First-principles data

## trigonal TiOs<sub>3</sub>Be<sub>8</sub> [P3m1, trigonal]
r²SCAN results
d<sub>NN</sub>(Be–Be): 2.12 Å
nearest-neighbour bond length d(Os–Be): 2.50 Å
nearest-neighbour bond length d(Ti–Be): 2.56 Å

## tetragonal YHfRh<sub>2</sub> [P4/mmm, tetragonal]
r²SCAN results
nearest-neighbour bond length d(Hf–Rh): 2.88 Å
nearest-neighbour bond length d(Y–Rh): 2.88 Å

## triclinic C<sub>3</sub>H<sub>20</sub>Cl<sub>2</sub>N<sub>2</sub>O<sub>5</sub>Pt [P-1, triclinic]
r2SCAN+rVV10 results
nearest-neighbour bond length d(H–O): 0.97 Å
nearest-neighbour bond length d(N–H): 1.03 Å
nearest-neighbour bond length d(H–C): 1.09 Å
nearest-neighbour bond length d(Pt–O): 2.00 Å
nearest-neighbour bond length d(Pt–Cl): 2.32 Å

## rhombohedral Ca<sub>2</sub>NiGe [R3m, rhombohedral]
r2SCAN+rVV10 results
nearest-neighbour bond length d(Ni–Ge): 2.35 Å
nearest-neighbour bond length d(Ca–Ge): 3.02 Å
nearest-neighbour bond length d(Ca–Ni): 3.02 Å

## orthorhombic MnIr<sub>6</sub>Ga<sub>5</sub> [Immm, orthorhombic]
r²SCAN results
nearest-neighbour bond length d(Ir–Ga): 2.59 Å
nearest-neighbour bond length d(Mn–Ir): 2.65 Å

## HfIrPdZn [F-43m]
r²SCAN results
nearest-neighbour bond length d(Hf–Ir): 2.73 Å
nearest-neighbour bond length d(Hf–Pd): 2.73 Å
nearest-neighbour bond length d(Ir–Zn): 2.73 Å

## K2Pd3As [R-3m]
r²SCAN results
nearest-neighbour bond length d(Pd–As): 2.64 Å
d<sub>NN</sub>(K–K): 3.00 Å

## SrRhAs2 [Cmcm]
r²SCAN results
nearest-neighbour bond length d(Rh–As): 2.44 Å
nearest-neighbour bond length d(Sr–As): 3.26 Å